Simulation summary

crystal	space group	case	theory	energy of the lowest unoccupied d state above the CBM (G0W0 from r2SCAN) [eV]
PbMn2O6	P-31m	start: r²SCAN	spin-polarised G0W0 from r2SCAN	0.00
ZrMoO4	I41/amd, #141	start: r²SCAN	spin-polarised G0W0 from r2SCAN	0.00
Cr2O2(TeO3)	P-1, #2	start: r²SCAN	spin-polarised G0W0 from r2SCAN	0.00
ZnMnF6	R-3, #148	start: r²SCAN	spin-polarised G0W0 from r2SCAN	0.00